DFT results

intermediate of the gas-phase ligand exchange Cu(P(CH3)3)Cp + AlCl3 → Cu(P(CH3)3)Cl + AlCpCl2, singlet, with both the old and the new bonds by ωB97X-D3(BJ) → length of the Cu–C bond that is cleaved in the reaction 2.24 Å, MBO of the Cu–C bond that breaks in the reaction 0.73, length of the Al–Cl bond that is cleaved in the reaction 2.18 Å, MBO of the Al–Cl bond that breaks in the reaction 0.83, distance between the Cu and Cl atoms that become bonded in the reaction 2.41 Å, MBO of the Cu–Cl bond that forms in the reaction 0.37
low-cristobalite SiO$_2$ (101) facet terminated by single silanols at 4.9/nm², C atom (in a molecule with no bond to the surface; bonded to 3 H and N; one of 4 alike) of intact adsorbed W(NtBu)2(NMe2)2, coverage 0.61 per nm² by HSE06 ΔSCF on r2SCAN+rVV10 geometries (remark: its lab check passed, but had no case like this) → C 1s core-level binding energy (CLBE, from the surface's pre-adsorption vacuum level, aligned to one measured peak) 290.88 eV
the gas-phase protolysis Si(NH2)3(OCH3) + NH3 → Si(NH2)4 + CH3OH by PW6B95-D3(BJ)//ωB97X-D3(BJ) (remark: the same calculation in ωB97M-V missed its lab check on activation energies) → enthalpy of the singlet transition state relative to the separated reactants at 298 K 111.0 kJ mol⁻¹
hydroxylated α-Al$_2$O$_3$(0001) with a bridging OH density of 15.3 nm⁻², band of the O-H stretch of hydrogen-bonded OH bonded to two Al (the lower in wavenumber of 2 such; one mode per cell) at the reacting site after the step O-H* + Si(nPr)Cl3 → O-Si(nPr)Cl2* + HCl, 1.4 nm² cell by r2SCAN+rVV10 (remark: such values missed their lab check in r2SCAN+rVV10; the product may have lower forms) → harmonic vibrational wavenumber ν̃ 3684 cm-1, harmonic wavenumber after deuteration (H → D) 2682 cm-1
HfO2 (space group Pca21), C on O's site next to Zr on Hf's site, charge +1, spin 1/2, on the O site with 4 Hf at a mean 2.18 Å, about C1 symmetry, nucleus: Hf with 7 O at 2.03 to 2.25 Å, 4.51 Å from the atom with the most spin by DD-PBE0 on HSE06 geometries (remark: the electron may be partly the host's own) → spin-up minus spin-down electron count in the atom's Voronoi cell 0.005 electrons
amorphous 2:3:1 indium-gallium-zinc oxide, Ga atom (bonded to 4 O; to 5 O without the defect; 2.43 Å from the defect) at an O vacancy holding one H (charge +1; as H on metal; the missing O was bonded to 2 In and 2 Ga; nearest metals In at 2.1 Å, Ga at 2.2 Å, Ga at 2.4 Å, In at 2.5 Å and Zn at 2.9 Å) by r²SCAN (remark: not checked against measurements; a learned potential made the glass; without the cell's charged background, about 0.2 eV higher per unit of positive charge; with the core hole its sign may differ) → initial-state contribution to the Ga 1s binding energy shift from the average over Ga atoms in the defect-free film -0.05 eV, ΔE$_B$(Ga 1s, initial state) with respect to the same site in the defect-free cell -0.17 eV
SiHCl$_3$* dissociation to SiCl$_3$* + H* on the Ru/Si termination of CsCl-type RuSi(110), Si-precovered at 14.4 nm⁻², 0.97 nm² cell by harmonic transition-state theory on RPBE//rev-vdW-DF2 → log10 of the reactive sticking coefficient at 300 °C -14.6
1T-hafnium disulfide, Pd$_{i}$ by HSE → Pd–S nearest-neighbour bond length for charge +2 2.53 Å, Pd–S nearest-neighbour bond length for charge +1 2.51 Å, Pd–S nearest-neighbour bond length for charge 0 2.36 Å